Simulation summary

Calculations on Mg3YCu3 in P63/m with GGA-PBEsol yield a density of states within about 0.4 eV of the Fermi level of 0.471 states/eV per atom, a shear modulus (Hill average) of 21.38 GPa, a Young's modulus (Hill average) of 56.70 GPa, an elastic constant C11 of 64.15 GPa, an elastic constant C12 of 35.83 GPa and an elastic constant C13 of 59.68 GPa.
Calculations on a neutral P vacancy (4-fold site) in Ca2MgPt7P3 in I-4m2 (26-atom cell, from the pure elements) with r²SCAN yield a formation energy of 3.1 eV.
With SCAN, we obtain for monoclinic Al2W3NbTa2 in C2 (remark: doubtful: it includes the strain energy of another functional's geometry) an energy of mixing from Ta3W3Al2 and Nb3W3Al2 in the R32 structure of 0.183 meV/atom.
With EAM (force field), we obtain for Heusler AlCo2Ti in Fm-3m a volume of 14 Å³ per atom.
With mBEEF, we obtain for tetragonal Sn3U in P4/mmm a density of states within about 0.4 eV of the Fermi level of 1.435 states/eV per atom and a largest spin moment on one atom of 2.325 μB.
With HSE, we obtain for Sc2S3 in C2/c a volume of 21 Å³ per atom.
With GGA-PBEsol, we obtain for a neutral C interstitial defect (C(i)) in tetragonal CuAu5Mn in P4/mmm (28-atom cell) a density of states within about 0.4 eV of the Fermi level of 0.378 states/eV per atom, a spin polarisation near the Fermi level of -19.92 %, a net spin moment of the cell of 16.23 μB and a largest spin moment on one atom of 4.128 μB.
With GGA-PBEsol, we obtain for a (10-11)-oriented surface of trigonal Ti2N in P-31m (9.7 Å film) a density of states within about 0.2 eV of the Fermi level of 0.936 states/eV per atom.